Simulation summary

* TlPbCl3 [Cmcm]: r2SCAN+rVV10 static dielectric constant 19.4
* rhombohedral F6RbSb [R-3, rhombohedral]: DFT-r2SCAN static dielectric constant 4.9
* SrCaIBr3 [Pc]: r2SCAN+rVV10 static dielectric constant 8.6
* rhombohedral LaNaS2 [R-3m, rhombohedral]: DFT-r2SCAN static dielectric constant 13.8
* tetragonal AlCuLi2Sb2 [P-4m2, tetragonal]: DFT-HSE06 static dielectric constant 18.6
* orthorhombic HfK2O3 [Cmc21, orthorhombic]: r2SCAN+rVV10 static dielectric constant 8.0
* maleevite (B2BaO8Si2): DFT-r2SCAN static dielectric constant 7.1
* orthorhombic AuNaTe [Cmcm, orthorhombic]: r2SCAN+rVV10 static dielectric constant 14.7